First-principles data

| crystal | system | functional | remark | quadrupole coupling constant C_Q of ¹¹⁵In [MHz] |
|---|---|---|---|---|
| low-density a-InGaZnO₄ model with ρ = 4.75 g·cm⁻³ | In atom (bonded to 5 O at 2.03 to 2.30 Å), defect-free, melt-quenched sample 8 | LAK on r²SCAN geometries | such values missed their lab check, which had only other elements; a learned potential made the glass | -175 |